Simulation summary

At the HSE06 hybrid DFT level, a neutral Pt monovacancy in PtAgF6 in P-31c (48-atom supercell, referenced to the pure elements) (remark: doubtful: it includes the strain energy of another functional's geometry) shows a defect formation energy of 6.51 eV.
At the DFT (PBEsol) level, neutral interstitial Ga in Ce2NiGa10 in I4/mmm (26-atom supercell) (remark: doubtful) shows a spin polarisation near the Fermi level of 41.70 % and a net spin moment of the cell of 2.408 μB.
At the DFT (PBEsol) level, Nb4Ru4CN3 in I4mm shows an energy of formation of -0.60 eV per atom.
According to DFT (PBEsol), CoNi3 in P4/mmm (remark: without LO-TO splitting) has a top optical phonon of 300 cm⁻¹.
At the HSE06 hybrid DFT level, TiNb2TaC4 in P4/mmm shows a density of states within about 0.4 eV of the Fermi level of 0.301 states/eV per atom.
According to r²SCAN+D3(BJ), Zr7P4 in P-1 has a density of states within about 0.4 eV of the Fermi level of 0.611 states/eV per atom.
At the B3LYP level, a neutral F monovacancy (site 3 of 3) in KFeAgF6 in C2 (27-atom supercell) (remark: doubtful: the cells may be in different spin or electronic states, so their differences needn't come from the stated change) shows a calculated widest gap near the Fermi level of 2.022 eV, a calculated gap between filled and empty levels of 2.022 eV and a net spin moment of the cell of 15 μB.
According to HSE12, SnSb4Se7 in P21/m has a calculated widest gap near the Fermi level of 0.858 eV and a calculated gap between filled and empty levels of 0.858 eV.
At the HISS level, Ga at the As position in Ni2As in Fm-3m (25% Ga-doped) shows a density of states within about 0.4 eV of the Fermi level of 0.492 states/eV per atom.
At the DFT (PBEsol) level, the (010) surface of La3Pt2Ge4 in C2/m (4.3 Å film) shows a density of states within about 0.2 eV of the Fermi level of 0.876 states/eV per atom.
According to DFT (PBEsol), Ta4W3Mo4 in C2/m (remark: without LO-TO splitting) has a top optical phonon of 236 cm⁻¹.
At the r2SCAN meta-GGA level, P at the Te position in Y5Te in P4/mmm (on 1 of 4 sublattice sites) shows a lattice constant a of 3.835 Å, a lattice constant c of 12.41 Å, a mean distance from the doped site to its 8 nearest neighbours of 3.107 Å and a change in volume per atom of -1.729 %.